Computed values

Rb2TlBr3 (No. 71), (001) surface, 7.2 Å thick
functional: HSE06 hybrid DFT
average distance from each atom to its closest neighbor: 3.372 Å
z_max − z_min of the slab's atomic positions: 4.673 Å
closest atom–atom distance: 3.365 Å

CdZnSe2 (R3m), (11-20) surface, 6.2 Å film
functional: r2SCAN meta-GGA
average distance from each atom to its closest neighbor: 2.484 Å
z_max − z_min of the slab's atomic positions: 4.748 Å
closest atom–atom distance: 2.382 Å

Cd2OSe (Pnma), (100) surface, 6.0 Å film
functional: r2SCAN meta-GGA
average distance from each atom to its closest neighbor: 2.273 Å
z_max − z_min of the slab's atomic positions: 3.685 Å
closest atom–atom distance: 2.114 Å

ReTe2, (001) film, ~13 Å thick, outermost Te replaced by Se
functional: DFT (PBEsol)
average distance from each atom to its closest neighbor: 2.561 Å
height difference Δz between the highest and lowest atoms: 10.96 Å
nearest-neighbour separation between a substitutional atom and the host film: 2.449 Å

Ba2AuN (No. 160), (11-20) surface, 7.9 Å thick
functional: r2SCAN meta-GGA
average distance from each atom to its closest neighbor: 2.621 Å
z_max − z_min of the slab's atomic positions: 6.571 Å
closest atom–atom distance: 2.502 Å

SrMgPd, (100) film, ~8 Å thick, outermost Pd replaced by Au
functional: DFT (PBEsol)
average distance from each atom to its closest neighbor: 2.832 Å
height difference Δz between the highest and lowest atoms: 6.689 Å
nearest-neighbour separation between a substitutional atom and the host film: 2.634 Å

Y6AuSe5 (No. 12), (010) surface, 6.1 Å thick
functional: DFT (PBEsol)
average distance from each atom to its closest neighbor: 2.792 Å
z_max − z_min of the slab's atomic positions: 4.212 Å
closest atom–atom distance: 2.716 Å

Li3ClI2 (Imm2), (100) surface, 4.3 Å film
functional: HSE06 hybrid DFT
average distance from each atom to its closest neighbor: 2.397 Å
z_max − z_min of the slab's atomic positions: 3.030 Å
closest atom–atom distance: 2.255 Å